DFT results

Calculations on a pair made of Al replacing Y and Al replacing Y in cubic Y₂O₃ in #206 (minimum-energy configuration at every charge state) with r2SCAN meta-GGA (remark: the supercell may bias an open shell's anisotropy; unreliable, as a carrier is only weakly bound; not checked against measurements) yield a slope of the formation energy with tensile biaxial strain in the (001) plane (charge -1, Fermi level at the valence band top, minimum over orientations) of 163 meV/%, a slope of the formation energy with tensile biaxial strain in the (001) plane (charge -1, Fermi level at the valence band top, maximum over orientations) of 302 meV/%, a slope of the formation energy with tensile strain under uniaxial stress along [110] (charge -1, Fermi level at the valence band top, minimum over orientations) of 31 meV/% and a slope of the formation energy with tensile strain under uniaxial stress along [110] (charge -1, Fermi level at the valence band top, maximum over orientations) of 167 meV/%.
With DD-r2SCAN, we obtain for a pair made of W replacing Hf and La replacing Hf in monoclinic HfO₂ (minimum-energy configuration at every charge state) (remark: the supercell may bias an open shell's anisotropy; not checked against measurements) a slope of the formation energy with tensile biaxial strain in the (001) plane (charge 0) of -183 meV/% and a slope of the formation energy with tensile strain under uniaxial stress along [100] (charge 0) of -63 meV/%.